{"compound": "TaN(001)/a-SiO₂/TaN(001) MIM structure with 4.0 added oxygen atoms per nm²", "system": "interstitial O (3.3 Å into the electrode from the electrode's outer plane; nearest its centre are O at 0.0 Å, Ta at 2.0 Å and Ta at 2.0 Å) in a stack", "method": "PBEsol on r²SCAN geometries", "remark": "atoms' shifts narrowly missed their lab check; one small model of the interface; includes a wider rearrangement of the stack", "initial-state ΔBE(Ta 4f) due to the defect (avg. of 2 atoms, 2.0 Å from defect center) [eV]": 0.23, "defect-induced Ta 4f XPS binding energy shift in the initial-state approximation for the one atom of the lower-valued of 2 types located 2.1 Å from the center of the defect [eV]": -0.30, "initial-state contribution to the defect-induced Ta 4f binding-energy shift ΔEB of an individual atom 2.1 Å from the defect center (algebraically higher of 2 distinct shifts at that distance) [eV]": -0.23, "defect-induced N 1s core-level binding-energy shift without final-state effects, for an individual atom 2.3 Å from the defect centre [eV]": -1.10, "initial-state N 1s BE shift due to the defect for the atom with the 3rd highest of 3 distinct values 2.4 Å from its center [eV]": -1.15, "defect-induced N 1s core-level binding energy shift (initial-state approximation, single atom at 2.4 Å from the defect centre, 2nd highest in value of 3 groups there) [eV]": -0.85}